Calculated properties

compound	case	theory	remark	energy relative to the polar Pca21 phase [meV per formula unit]
monoclinic (P21/c) Hf0.5Zr0.5O2 where Al occupies 6.25% of the cation sites and Cl occupies 3.12% of the anion sites	zero external stress, random alloy modelled by one Hf15Zr15Al2O62Cl2 SQS	r2SCAN+rVV10	not checked against measurements	-35.2
monoclinic (P21/c) HfO2 where Y occupies 6.25% of the cation sites and H occupies 3.12% of the anion sites	zero external stress, random alloy modelled by one Hf30Y2O62H2 SQS	DFT-PBEsol	not checked against measurements	-52.7
tetragonal (P42/nmc) phase of HfO2 with cation-site Sc on 3.12% of cation sites and anion-site H on 1.56% of anion sites	zero external stress, random alloy modelled by one Hf31ScO63H SQS	r2SCAN+rVV10	this method missed its lab check	77.9
P21/c Hf0.5Zr0.5O2 with 3.12% of the cations replaced by Y and 3.12% by P	zero external stress, random alloy modelled by one Hf15Zr15YPO64 SQS	DFT-r2SCAN	not checked against measurements	-39.7
tetragonal polymorph of ZrO2 (P42/nmc) with 3.12% of its cation sites taken by Sc and 3.12% by V	zero external stress, random alloy modelled by one Zr30ScVO64 SQS	DFT-PBEsol	the same calculation in r2SCAN+rVV10 missed its lab check	3.2
monoclinic (P21/c) ZrO2 where La occupies 3.12% of the cation sites and H occupies 1.56% of the anion sites	zero external stress, random alloy modelled by one Zr31LaO63H SQS	DFT (LDA)	not checked against measurements	-25.6
tetragonal polymorph of ZrO2 (P42/nmc) with 6.25% of its cation sites taken by Sr and 6.25% by Mo	zero external stress, random alloy modelled by one Zr28Sr2Mo2O64 SQS	HSE06 on r2SCAN+rVV10 geometries	the same calculation in r2SCAN+rVV10 missed its lab check	-33.3
Ba,Nb co-doped antipolar orthorhombic Pbca Hf0.5Zr0.5O2 with 6.25% Ba and 12.5% Nb on the cation sites	zero external stress, random alloy modelled by one Hf13Zr13Nb4Ba2O64 SQS	DFT-r2SCAN	not checked against measurements	-16.0
P21/c HfO2 with 3.12% of the cations replaced by Sc and 3.12% by P	zero external stress, random alloy modelled by one Hf30ScPO64 SQS	r2SCAN+rVV10	not checked against measurements	-41.9
tetragonal polymorph of HfO2 (P42/nmc) with 6.25% of its cation sites taken by Al and 6.25% by V	zero external stress, random alloy modelled by one Hf28Al2V2O64 SQS	r2SCAN+rVV10	this method missed its lab check; the tetragonal cell is distorted, and is tetragonal only on average	-15.4
tetragonal (P42/nmc) phase of ZrO2 with cation-site Y on 3.12% of cation sites and anion-site H on 1.56% of anion sites	zero external stress, random alloy modelled by one Zr31YO63H SQS	DFT-PBEsol	the same calculation in r2SCAN+rVV10 missed its lab check	23.4
P21/c HfO2 with 12.5% of the cations replaced by Y and 6.25% by W	zero external stress, random alloy modelled by one Hf26Y4W2O64 SQS	DFT-r2SCAN	not checked against measurements	-49.6